Calculated properties

r2SCAN run on GaNSiSr2 (P21/m) finished: density = 4.116 g/cm³, mean distance to the nearest neighbour = 2.284 Å, lattice constant a = 6.910 Å, lattice constant b = 4.033 Å, lattice constant c = 8.767 Å, β of the conventional cell = 108.6 °
LDA run on LaNiCu2 intermetallic (P-1), (110)-oriented surface, t_film = 12.1 Å finished: density of states within about 0.2 eV of the Fermi level = 0.519 states/eV per atom
HSE06 run on Ba2Sr7 (P-31m), neutral Sr-on-Ba antisite, 27-atom cell, Ba-rich (remark: doubtful: it includes the strain energy of another functional's geometry) finished: formation energy = 0.00 eV
HSE06 run on BrPoRh, two-dimensional crystal finished: electron affinity = 3.77 eV
HSE06 run on scandium iridium phosphide Sc2Ir5P2 (P4/mmm), iridium-site silver (Ag_Ir) (14-fold site), 1/20 substitution finished: substitution energy = 0.63 eV
PET-MAD-S 1.6 (machine-learned potential) run on scandium hafnium tin carbide Sc3HfSn2C2 (P3m1), (11-20)-oriented surface, t_film = 8.3 Å finished: surface energy = 1.79 J/m²
PBEsol run on Hg5S2Se2Te (100) (I-4m2), t_film = 8.7 Å finished: electron affinity = 4.71 eV
r2SCAN run on ScZrZn2 intermetallic (Cmcm) finished: formation energy = -0.36 eV per atom
HSE06+D3(BJ) run on NbRhSe2Te2 (Pm) (remark: doubtful: it includes the strain energy of another functional's geometry) finished: formation energy = -0.65 eV per atom
HSE06 run on hafnium chromium nitride Hf2CrN3 (Immm), (001)-oriented surface, t_film = 13.8 Å finished: calculated band gap = 0.00 eV
LAK run on ordered NbAs0.5P0.5 (Cm) (remark: doubtful: it includes the strain energy of another functional's geometry) finished: formation energy = -0.87 eV per atom
PET-OMat-S (machine-learned potential) run on nickel gold antimonide Ni3AuSb8 (R-3) finished: bulk modulus = 84 GPa
PET-OMAD-S (machine-learned potential) run on titanium vanadium carbide Ti3V2C5 (C2/m) finished: formation energy = -0.79 eV per atom
r2SCAN-L run on niobium tungsten molybdenum telluride NbW2MoTe8 (Pmm2), tellurium-site antimony (Sb_Te) (next to 1 Nb and 2 W), 1/16 substitution (remark: doubtful: it includes the strain energy of another functional's geometry) finished: substitution energy = 1.14 eV
r2SCAN+SOC run on Pd4BiAs3 (Imm2), (010) surface, 12.0 Å film finished: work function = 5.06 eV
SevenNet-0 (machine-learned potential) run on Sc6IrRh3Cu2 intermetallic (Cm) finished: volume = 17.1 Å³ per atom
LDA run on Hf3S5Se5Zr2 (Cm), two-dimensional crystal, 2-layer stack finished: hole mass (harmonic mean over directions) = 0.187 m_e
HSE06 run on GaInNSb (Pmn21) finished: calculated band gap = 0.00 eV
HSE06 run on Al4As2Ga3Sb5 (P1), aluminum-site indium (In_Al) (site 3 of 4), 1/8 substitution (remark: doubtful: it includes the strain energy of another functional's geometry) finished: substitution energy = 0.34 eV
LDA run on yttrium sulfide Y5S7 (C2/m) finished: density of states within about 0.4 eV of the Fermi level = 0.174 states/eV per atom
r2SCAN run on B2CaH8 (P42/m), boron-site germanium (Ge_B), 1/8 substitution finished: net spin moment of the cell = 1 μB, largest spin moment on one atom = 0.117 μB
r2SCAN+rVV10 run on Co4Pt5Zn intermetallic (P4/mmm), (110)-oriented surface, t_film = 7.6 Å finished: magnetic moment = 0.99 μB per atom
PBEsol run on scandium niobium silicide ScNb2Si2 (P4/mbm) finished: volume = 16.1 Å³ per atom
HSE06 run on A15 Nb3Pt (Pm-3n), Lu substituting for Pt, 1 in 8 finished: substitution energy = 3.39 eV